DFT results

[PBEsol on r2SCAN geometries] an extra Mo atom in amorphous sp²-bonded BN, charge 0, mean over cells' lowest sites (remark: not checked against measurements; the glass is a bond-switching model; an electronic state is unsure; the glass settled further in some cells): solution energy relative to bulk Mo = 2.53 eV, solution energy relative to an isolated Mo atom = -4.59 eV
[PBEsol on r2SCAN geometries] iridium oxide (IrO2) (P4_2/mnm), Si on the O site (Si_O) (remark: not checked against measurements): defect formation energy of dissolved Si, chemical potentials set by bulk Si and O2 = 3.51 eV
[DFT-r2SCAN] nickel monosilicide (NiSi) (Pnma), Ca on the Si site (Ca_Si) (remark: not checked against measurements): dissolution energy of Ca with elemental bulk Ca and Si as reference states = 1.67 eV
[DFT-r2SCAN] MoN (Pnma), Cl trapped at a vacancy of N, Cl next to 6 Mo and 7 N, including the vacancy's formation, Cl taken from Cl2 gas, removed N referred to the pure element (remark: not checked against measurements; the defect's cell may have distorted, which slightly raises its energy): solution energy without ZPE correction = 3.66 eV, dissolution energy including zero-point vibrational energy = 3.71 eV
[r2SCAN+rVV10 on r2SCAN geometries] cesium interstitial in amorphous La2O3, net charge +1, Fermi energy at midgap, cell average over ground-state sites (remark: not checked against measurements; a learned potential made the glass; the glass settled further in some cells): solution energy relative to bulk Cs = -0.95 eV, solution energy relative to an isolated Cs atom = -1.71 eV
[PBEsol on r2SCAN geometries] HfB2 (P6/mmm), Be on B's site (remark: not checked against measurements; may not be converged with the cell's size): dissolution energy of Be with elemental bulk Be and B as reference states = 0.84 eV
[r2SCAN+rVV10 on rescaled r2SCAN geometries] dititanium nitride (Ti2N) (P4_2/mnm), Br bound to the Ti vacancy, Br coordinated by 4 N and 5 Ti, vacancy formation energy included, Br referenced to Br2 gas and removed Ti to elemental Ti (remark: not checked against measurements): solution energy without ZPE correction = 4.07 eV, solution energy E_sol with r²SCAN ZPE = 4.09 eV
[PBEsol on r2SCAN geometries] OsAl (Pm-3m), Hf on Os's site (remark: not checked against measurements): dissolution energy of Hf with elemental bulk Hf and Os as reference states = 0.07 eV
[RPBE on rescaled r2SCAN geometries] tantalum carbide (TaC) (Fm-3m), Br at an interstitial site (Br_i), lowest-energy site, kick-out configuration with Br on the C site, Br coordinated by 6 C and 6 Ta, host C displaced from lattice sites, Br from HBr releasing H2 (remark: not checked against measurements; the small cell strains the interstitial, raising its energy): solution energy without ZPE correction = 11.13 eV, solution energy E_sol with r²SCAN ZPE = 11.15 eV
[RPBE on rescaled r2SCAN geometries] Ta5N6 (P6_3/mcm), F bound to the Ta vacancy, energetically most favorable Ta site, F adjacent to 2 Ta and 4 N, including the cost of creating the vacancy, HF as F source with H2 as by-product, elemental Ta reference (remark: not checked against measurements; the real crystal is probably full of vacancies, unlike this ideal one; a site further from the vacancy may bind it more): solution energy without ZPE correction = 2.63 eV, solution energy E_sol with r²SCAN ZPE = 2.61 eV
[PBEsol on r2SCAN geometries] niobium (Nb) (Im-3m), Ir at a substitutional site (Ir_Nb) (remark: not checked against measurements): solution energy of Ir relative to bulk Ir = -1.78 eV
[RPBE on rescaled r2SCAN geometries] titanium trialuminide (TiAl3) (I4/mmm), Br bound to the Ti vacancy, 3 Ti and 9 Al neighbouring Br, after migration of one Al from its own sublattice to that of Ti, energy to create the vacancy included, Br supplied by Br2 gas, Ti removed to a pure Ti reservoir (remark: not checked against measurements): solution energy without ZPE correction = 3.78 eV, solution energy E_sol with r²SCAN ZPE = 3.80 eV